Computed values

HSE06 run on F_S in free-standing puckered monolayer GeS finished: favoured charge state q for E_F in the middle of the gap = 0.00 e, most positive thermodynamically stable charge = 1 e, lower end of the range of stable charges = -1 e
PBEsol run on perovskite (SrZrO3)_8 containing 1 substitutional Cd at Sr positions, zero-stress equilibrium, Pm structure, pseudocubic a ≤ b ≤ c (remark: not checked against measurements) finished: lattice parameter a = 4.067 Å, b lattice parameter = 4.076 Å, unit-cell edge length c = 4.082 Å, cell volume per formula unit = 67.66 Å³, avg. ∠M–X–M (X = anion linking MX₆ octahedra) = 153.1 degrees, max(abs(α − 90°), abs(β − 90°), abs(γ − 90°)) = 0.5 degrees
RPBE//r²SCAN+rVV10 run on bulk solid CoO in Fm-3m, etch reaction CoO(s) + 2 Hacnac(g) → Co(acnac)2(g) + H2O(g) (acnac = 4-iminopent-2-en-2-olate) (remark: only r2SCAN+rVV10 has a lab check's verdict; another spin state is close in energy) finished: overall reaction energy, normalized per atom removed = -0.91 eV
rev-vdW-DF2 run on subsurface C_i at the Ni-terminated δ-Ni2Si(100) surface, in the b < a < c setting, C surface density 1.9 atoms/nm², most stable site in the first 2.15 Å below the surface finished: maximum relaxation distance of any host atom = 0.79 Å, deformation energy E_def of the host lattice = 0.57 eV